Computed values

| Compound | Symmetry | Functional | Remark | net magnetic moment μ [μ_B/atom] |
|---|---|---|---|---|
| GdPd6Hg | Fm-3m | r2SCAN | - | 0.0 |
| MgMn3Te4 | Fdd2, #43 | r2SCAN+rVV10 | - | 0.0 |
| NbMoF6 | P4/mmm | r2SCAN+U | the magnetic order is undecided | 0.0 |
| AgScF4 | I4/mcm | r2SCAN | - | 0.0 |
| Fe(OH)3 | R3c, #161 | r2SCAN | - | 0.0 |
| BaZrF6 | Cmme | r2SCAN | - | 0.0 |
| KPtPb2 | R-3m, #166 | r2SCAN+rVV10 | - | 0.0 |
| BaHo2PdO5 | P4/mbm, #127 | r2SCANh | 4f moments left out | 0.0 |
| Mn2PoTe | P-6m2, #187 | r2SCAN+rVV10 | - | 0.0 |
| La2Ti2O7 | Cmc21 | r2SCAN | - | 0.0 |
| Na2MnCoP2 | P4/nmm, #129 | r2SCAN | - | 0.0 |
| LiNdSn2 | Cmcm, #63 | r2SCAN | 4f moments left out | 0.0 |
| Li3SbS3 | R3c, #161 | PBE | - | 0.0 |
| CsK2Au3Bi2 | R-3m, #166 | PBE | - | 0.0 |
| Ba2CrPuO6 | Fm-3m, #225 | r2SCAN+U | - | 0.0 |
| AuInTeSe | Pbam, #55 | PBEsol | - | 0.0 |
| Mn5CoGa2 | Amm2 | r2SCAN | - | 1.5 |
| BiSbTe3 | R3m, #160 | r2SCAN+D3 | - | 0.0 |
| Rb2Ni3Se4 | Fmmm, #69 | r2SCAN+rVV10 | - | 0.0 |
| CaZnSiO4·H2O | Cc | r2SCAN | - | 0.0 |
| InOF | Fddd, #70 | r2SCAN | - | 0.0 |
| Y2RuRh | Fm-3m, #225 | r2SCAN | - | 0.0 |
| KPbO2F | P4/mbm, #127 | r2SCAN | - | 0.0 |
| LaYGe3 | Pmma, #51 | r2SCAN | - | 0.0 |